Computed values

amorphous Ta55Si29Hf10Zr6 oxide | r2SCAN+rVV10 (remark: a learned potential made the glass) | density: 5.994 g/cm³ | Young's modulus: 82.8 GPa | mean coordination of the cations: 5.12 | mean bond length: 1.893 Å | formation energy: -3.08 eV/atom
Ge₆As₁₄Sb₁₆S₆₄ glass (at.%) | r2SCAN+rVV10 (remark: a learned potential made the glass) | density: 3.383 g/cm³ | Young's modulus: 18.2 GPa | mean coordination: 2.47 | mean bond length: 2.351 Å | formation energy: -0.154 eV/atom
Si₀.₇₇Mg₀.₂₃O₀.₄₂₃N₀.₈₉₈ glass | r2SCAN+rVV10 (remark: a learned potential made the glass) | density: 2.921 g/cm³ | Young's modulus: 183 GPa | mean coordination of the cations: 4.15 | mean bond length: 1.819 Å | formation energy: -1.66 eV/atom
amorphous As41Te39.5Se19.5 | a learned potential | density: 5.015 g/cm³ | number density: 31.29 atoms/nm³ | mean coordination: 2.48
Ge₂₉Te₇S₆₄ glass (at.%) | r2SCAN+rVV10 (remark: a learned potential made the glass) | density: 2.912 g/cm³ | Young's modulus: 15.5 GPa | mean coordination: 2.58 | mean bond length: 2.258 Å | formation energy: -0.235 eV/atom
As₂₃Te₇Se₇₀ glass (at.%) | r2SCAN+rVV10 (remark: a learned potential made the glass) | density: 4.498 g/cm³ | Young's modulus: 15.3 GPa | mean coordination: 2.26 | mean bond length: 2.438 Å | formation energy: 0.0232 eV/atom
Ge₁₈As₂₇Te₁₂.₁Se₄₂.₉ glass (at.%) | a learned potential | density: 4.394 g/cm³ | number density: 32.03 atoms/nm³ | mean coordination: 2.655
(SiO₂)₀.₈₁₈(Na₂O)₀.₁₀₅(ZrO₂)₀.₀₇₇ glass | r2SCAN+rVV10 (remark: a learned potential made the glass) | density: 2.496 g/cm³ | Young's modulus: 64.4 GPa | mean coordination of the cations: 4.28 | mean bond length: 1.838 Å | formation energy: -2.94 eV/atom
amorphous Nb60Ta21Zr19 oxide | r2SCAN+rVV10 (remark: a learned potential made the glass) | density: 4.928 g/cm³ | Young's modulus: 71.2 GPa | mean coordination of the cations: 5.58 | mean bond length: 1.978 Å | formation energy: -3.01 eV/atom
(MgO)₀.₄₈₉(SiO₂)₀.₄₄₇(La₂O₃)₀.₀₆₄ glass | a learned potential | density: 3.286 g/cm³ | number density: 77.47 atoms/nm³ | mean coordination of the cations: 4.767
As₂₉Te₃₃Se₃₈ glass (at.%) | r2SCAN+rVV10 (remark: a learned potential made the glass) | density: 4.945 g/cm³ | Young's modulus: 15.5 GPa | mean coordination: 2.34 | mean bond length: 2.547 Å | formation energy: 0.0382 eV/atom
non-crystalline Fe₅₉Nb₁₄B₂₇ (at.%) | r²SCAN (remark: a learned potential made the glass) | density: 7.455 g/cm³ | mean bond length: 2.492 Å | formation energy: -0.0368 eV/atom